Crystal, Case, Method, Remark, Result
the reaction MoI* → Mo* + I* on Si-terminated hexagonal MoSi2(10-11), -, RPBE//rev-vdW-DF2, the surface itself rearranges; the saddle is mainly another motion than the bond's breaking, Ea from the adsorbed reactant 1.16 eV
cyclo[CH(SiCl3)CHCHCHCH](ads) → cyclo[CH(SiCl2)CHCHCHCH](ads) + Cl(ads) on the Si-terminated (111) surface of C54-TiSi2, -, RPBE//rev-vdW-DF2, "the reactant is unbound in this method, so this means little", Ea from the adsorbed reactant 0.91 eV
reaction Ir(acac)2* → Ir(acac)* + acac* on Si-terminated IrSi(011) (axes b < a < c), acac: acetylacetonate, RPBE//rev-vdW-DF2, -, Ea from the adsorbed reactant 0.36 eV
conversion of the adsorbed acetylacetonate complex Al(acac)Cl to Al(acac)* and Cl* on RhAl(110) terminated by a mixed aluminum–rhodium layer, acac: acetylacetonate, r²SCAN+rVV10//rev-vdW-DF2, the same calculation in rev-vdW-DF2 missed its lab check, Ea from the adsorbed reactant 0.52 eV
reaction MoO(PhMe)* → Mo(PhMe)* + O* on Mo(110), -, r²SCAN+rVV10//rev-vdW-DF2, the same calculation in rev-vdW-DF2 missed its lab check; the saddle has no imaginary mode on a rigid slab, Ea from the adsorbed reactant 0.85 eV
SiH2Cl2* dissociation to SiH2Cl* + Cl* on Ni-terminated δ-Ni2Si(100) (cell axes ordered b < a < c), -, rev-vdW-DF2, this method missed its lab check; it probably has a faster way to split, Ea from the adsorbed reactant 0.57 eV; TS energy vs. gas-phase reactant -1.28 eV
formation of Al(CH3CH(CH2)CH3)* and Cl* from Al(CH3CH(CH2)CH3)Cl* on the IrAl(110) surface terminated by aluminum and iridium, -, optB88-vdW//rev-vdW-DF2, the same calculation in rev-vdW-DF2 missed its lab check, Ea from the adsorbed reactant 0.27 eV
the reaction CH2CH2CH2C* → CHCH2CH2C* + H* on Ru(0001), -, RPBE//rev-vdW-DF2, -, Ea from the adsorbed reactant 0.44 eV